Task: estimate the r²SCAN+U result for a random substitutional alloy of Mg1.75Ni0.25GeO4 [Fd-3m].
Answer: spin magnetisation per atom 0.00 μB/atom

Q: What does r²SCAN+U give for a random substitutional alloy of Zn0.375Ni0.625O [Fm-3m]?
A: The spin magnetisation per atom is 0.00 μB/atom.

Task: estimate the r²SCAN+U result for a random alloy of CaCr0.5Al1.5O4 [Pnma].
Answer: spin magnetisation per atom 0.00 μB/atom

Task: estimate the DFT (r2SCAN) result for a random alloy of Gd1.25Y0.75Ti2O7 [Fd-3m].
Answer: spin magnetisation per atom 0.00 μB/atom

Task: estimate the r²SCAN+U result for a random substitutional alloy of ZnAl0.5V1.5O4 [I41/a].
Answer: spin magnetisation per atom 0.00 μB/atom and V/V_Vegard − 1 0.1 %

Q: What does DFT (r2SCAN) give for a random substitutional alloy of Y0.25Gd0.75NbO4 [C2/c]?
A: The spin magnetisation per atom is 0.00 μB/atom.